At the DFT (r2SCAN) level, the (100) surface of La-Rh-Au compound La2RhAu in Amm2 (terminated by half a plane of LaRh, with LaAu beneath) shows a Rh surface-atom displacement along the outward normal, referenced to the slab center of -0.33 Å and a La surface-atom displacement along the outward normal, referenced to the slab center of -0.10 Å.
At the DFT (r2SCAN) level, the Ba3Si4P6(10-1) surface in P21/m (terminated by half a plane of Ba, with Si beneath) shows a Ba surface-atom displacement along the outward normal, referenced to the slab center of -0.42 Å.
According to r2SCAN+U, the (100) surface of La3VO6 in Cmc21 (ending in half a plane of O over La, half a plane of O and LaVO2) has an O surface-atom displacement along the outward normal, referenced to the slab center of -1.16 Å.
According to r2SCAN+U, the (110) surface of cesium potassium iron fluoride Cs2KFeF6 in Fm-3m (terminated by 2 F, with Cs2KFeF2 beneath) has a F surface-atom displacement along the outward normal, referenced to the slab center of -0.18 Å.
According to r2SCAN+rVV10, the (100) surface of MnGeS4 in C2/m (ending in 2 S over MnGe) has a S surface-atom displacement along the outward normal, referenced to the slab center of 0.01 Å.
According to r2SCAN+rVV10, the NH4Sn(SO4)F(100) surface in P21/c (terminated by F (out of HSF), with Sn, H, O, NHO2, HS (out of HSF) and H beneath) has a F surface-atom displacement along the outward normal, referenced to the slab center of -0.19 Å.
At the r2SCAN+rVV10 level, the (111) surface of gadolinium telluride GdTe in Fm-3m (terminated by half a plane of Te, with Gd beneath) shows a Te surface-atom displacement along the outward normal, referenced to the slab center of 0.00 Å.
According to DFT (r2SCAN), the (001) surface of Rh-Au-In compound RhAuIn4 in P4/mmm (terminated by half a plane of Au, with 2 In beneath) has an Au surface-atom displacement along the outward normal, referenced to the slab center of -0.36 Å.
At the DFT (r2SCAN) level, the (110) surface of scandium titanium oxide Sc2TiO5 in Cmc21 (terminated by 2 O, with O beneath) shows an O surface-atom displacement along the outward normal, referenced to the slab center of -0.04 Å.
According to DFT (r2SCAN), the (10-14) surface of barium tin niobium oxide Ba6SnNb4O18 in R-3m (BaO-terminated, with Ba beneath) has a Ba surface-atom displacement along the outward normal, referenced to the slab center of -0.14 Å and an O surface-atom displacement along the outward normal, referenced to the slab center of -0.06 Å.
According to DFT (r2SCAN), the (110) surface of titanium molybdenum nitride TiMo3N4 in Pm-3m (terminated by half a plane of Mo2N2, with TiMoN2 beneath) has a Mo surface-atom displacement along the outward normal, referenced to the slab center of -0.39 Å and a N surface-atom displacement along the outward normal, referenced to the slab center of -0.17 Å.
According to DFT (r2SCAN), the (101) surface of silver zinc aluminum sulfide AgZn2AlS4 in I-42m (terminated by half a plane of Ag, with S beneath) has an Ag surface-atom displacement along the outward normal, referenced to the slab center of -0.75 Å.
According to DFT (r2SCAN), the (10-10) surface of barium lanthanum ruthenium oxide Ba3LaRu2O9 in P63/mmc (terminated by half a plane of Ba2La2, with O beneath) has a La surface-atom displacement along the outward normal, referenced to the slab center of -0.10 Å and a Ba surface-atom displacement along the outward normal, referenced to the slab center of -0.35 Å.
According to DFT (r2SCAN), the (011) surface of Hf-Fe-Ga compound HfFe6Ga6 in Immm (terminated by half a plane of Fe, with 2 Ga beneath) has a Fe surface-atom displacement along the outward normal, referenced to the slab center of -0.17 Å.
At the DFT (r2SCAN) level, the (001) surface of TaCoP in Pnma (ending in Ta over P) shows a Ta surface-atom displacement along the outward normal, referenced to the slab center of -0.13 Å.
At the DFT (r2SCAN) level, the CsSbO2(010) surface in C2/c (Cs-terminated, with Sb beneath) shows a Cs surface-atom displacement along the outward normal, referenced to the slab center of -0.07 Å.